- gaseous SiCl2(OMe2), name: dichloro(dimethyl ether)silicon: CCSD(T)//ωB97X-D3(BJ) (remark: not checked against measurements) vertical IP 8.63 eV, adiabatic IP 7.67 eV, AEA to a weakly bound anionic complex of fragments 0.76 eV, anion VDE (anion is a weakly bound complex of fragments) 1.62 eV
- gaseous Si(CH2SiMe3)Cl3, name: trichloro(trimethylsilylmethyl)silane: B2GP-PLYP-D3(BJ)//ωB97X-D3(BJ) (remark: not checked against measurements) vertical IP 10.46 eV, adiabatic IP 9.42 eV, anion vertical detachment energy 2.54 eV
- gaseous Me2NNH2, name: 1,1-dimethylhydrazine: CCSD(T)//ωB97X-D3(BJ) vertical IP 8.88 eV, adiabatic IP 7.31 eV
- gaseous RuCpEt(CO), name: carbonyl(cyclopentadienyl)(ethyl)ruthenium: B2GP-PLYP-D3(BJ)//ωB97X-D3(BJ) (remark: not checked against measurements) vertical IP 7.69 eV, adiabatic IP 7.17 eV, electron affinity (adiabatic, anion rearranged) 0.68 eV, E(neutral) − E(anion) at the rearranged anion geometry 1.80 eV